Calculated properties

compound & symmetry & system & functional & remark & result \\
\hline
GaP & F-43m & Li_i at a (110) anti-phase boundary (APB), with an in-plane translation away from the ideal structure, q = +1 & r²SCAN (VASP) & - & Bader charge of Li at the lowest-energy site in the fault 0.9 e; closest lithium–phosphorus contact at the energetically preferred site inside the fault 2.385 Å; Bader charge of Li far from the fault 0.9 e; distance from Li to its nearest P neighbor in the bulk-like region far from the fault 2.393 Å \\
the product complex of the gas-phase silylation RuCp2 + SiH4 → Ru(SiH3)Cp + CpH & - & singlet & PW6B95-D3(BJ)//ωB97X-D3(BJ) & not checked against measurements & ΔH(298 K) relative to separated reactants 48.4 kJ mol⁻¹ \\
B2(ads) → 2 B(ads) on Ru(10-15) & - & - & harmonic transition-state theory on rev-vdW-DF2 & this method missed its lab check on barriers & 200 °C forward rate constant, log10(k/s⁻¹) 8.3; 300 °C forward rate constant, log10(k/s⁻¹) 9.2; 400 °C forward rate constant, log10(k/s⁻¹) 9.8; log10 of the backward rate constant in site⁻¹ s⁻¹ at 300 °C and unit coverages 1.7 \\
InGaZnO4 in a low-density amorphous state at 5.53 g/cm³ & - & Zn atom (neighbours O at 1.88, 1.95, 2.05 and 2.12 Å; nearest metal In at 2.96 Å; 2.42 Å from the defect) at an O vacancy (charge +1; the missing O was bonded to 2 In and 2 Zn; nearest metals In at 1.9 Å, In at 2.2 Å, Zn at 2.4 Å, Zn at 3.1 Å and Zn at 3.6 Å) & r²SCAN & not checked against measurements; a learned potential made the glass; the isotropic part lacks core polarization; this form is never the stable one in HSE06 & Fermi contact term a_iso for ⁶⁷Zn 27.3 MHz; principal ⁶⁷Zn hyperfine coupling constant of smallest magnitude 25.0 MHz; intermediate-magnitude ⁶⁷Zn A-tensor principal component 26.2 MHz; largest-magnitude principal value of the ⁶⁷Zn hyperfine tensor 30.7 MHz \\